Simulation summary

r2SCAN gives a (100)-oriented film of Ta4N5 (film thickness ~14 Å) a work function Φ of 2.87 eV.
SevenNet-l3i5 (machine-learned potential) gives HgSn2S3 (space group I4/mmm) a lowest zone-center optical phonon frequency (negative if imaginary) of -83.16 cm^-1.
PBEsol gives Pd7Pt3 (space group C2/m) an elastic-constant Debye temperature TD of 274.3 K.
r2SCAN predicts that Li substituting for Au (LiAu) (6-fold site) in Au4PdY (space group R3m) (1 of 16 replaced) has an average DOS within approximately ±0.4 eV of the Fermi level of 0.382 states/eV per atom.
AM05 gives Mn3TaTi2 (space group P4/mmm) (remark: doubtful: it includes the strain energy of another functional's geometry) a ΔEf of -0.27 eV atom⁻¹.
HSE06 gives Pb5S2I6 (space group C2/m) a conduction-band effective mass of 0.44 m_e.
optB88-vdW gives Co substituting for Mn (CoMn) in L12 Pt3Mn (space group Pm-3m) (1 of 8 replaced) (remark: doubtful) an average DOS within approximately ±0.4 eV of the Fermi level of 0.908 states/eV per atom.
HSE03 predicts that Ag2Au3Ba3 (space group Cmcm) has a theoretical band gap Eg of 0.00 eV.
PBEsol predicts that the (100) surface of AuSn5Sb4 (space group I4/mmm) (8.5 Å film) has a surface energy γ of 0.42 J m-2.
PBEsol gives a (101)-oriented surface of Co6BaAs4 (space group I4/mmm) (7.4-Å-thick slab) a surface energy γ of 1.53 J m-2.
r2SCAN gives Al substituting for Sn (AlSn) in Sn2HgSr4 (space group R-3m) (1 of 8 replaced) an a-axis lattice constant of 5.677 angstrom, a c of 27.80 angstrom, a ⟨d⟩ from the doped site to its 8 NNs of 3.493 angstrom and an atomic volume change ΔΩ/Ω0 of -0.169 %.
r2SCAN gives a (110)-oriented surface of InMgBa4 (space group P4/mmm) (6.0-Å-thick slab) a work function Φ of 2.38 eV.